r2SCAN predicts that Sr2P (001) [Fd-3m, cubic] (12.5 Å thick) has a work function Φ of 2.68 eV. PBEsol gives TiRu4Ge3 [I4/mmm, tetragonal] a lowest zone-center optical phonon frequency (negative if imaginary) of 107.4 cm⁻¹. PBEsol+D3(BJ) predicts that K3Ag2AuAs2 [C2/m, monoclinic] (remark: doubtful: it includes the strain energy of another functional's geometry) has a ΔE_f of -0.31 eV atom⁻¹. r2SCAN predicts that SnSb3 [R-3m, rhombohedral] has a ΔE_f of 0.01 eV atom⁻¹. MS1 predicts that Sc5SiSe2S2 [C2/m, monoclinic] has an electronic DOS in a window of about ±0.4 eV centered on the Fermi energy of 0.425 states/eV per atom. PBEsol gives Y5Pd4In (110) [P4/mmm, tetragonal] (9.9 Å thick) (remark: doubtful) an electronic DOS in a window of about ±0.2 eV centered on the Fermi energy of 0.712 states/eV per atom. PBEsol predicts that a neutral C vacancy (next to 3 Si and 1 W) in WTiSi3C5 [P3m1] (40-atom cell, from the pure elements) has a defect formation enthalpy ΔH_f of 1.33 eV. MACE-MPA-0 (machine-learned potential) predicts that LaNi4Ge2 [I4/mcm, tetragonal] has a Hill shear modulus of 36.13 GPa, a Young's modulus (Voigt–Reuss–Hill average) of 98.86 GPa, an elastic stiffness constant C11 of 184.0 GPa, an elastic stiffness constant C12 of 86.00 GPa, an elastic stiffness constant C13 of 90.47 GPa and an elastic stiffness constant C33 of 227.4 GPa. r2SCAN gives V(Hf)^× (site 3 of 3) in Hf3Zr2C3N2 [P1, triclinic] (30-site supercell, all Δμ = 0 relative to the elemental phases) a defect formation enthalpy ΔH_f of 8.06 eV. PBEsol gives the (10-10) surface of MgIn2P2 [P63/mmc] (10.2 Å film) an electronic DOS in a window of about ±0.2 eV centered on the Fermi energy of 0.629 states/eV per atom. r2SCAN gives MoPt3Cu2 [P4/mmm, tetragonal] a V/N of 14.1 Å^3/atom. GAM predicts that CuAuAg3 [C2/c, monoclinic] (remark: doubtful: it includes the strain energy of another functional's geometry) has a mixing enthalpy with respect to Immm Au2Ag3 and Immm Cu2Ag3 of -3.019 meV atom⁻¹.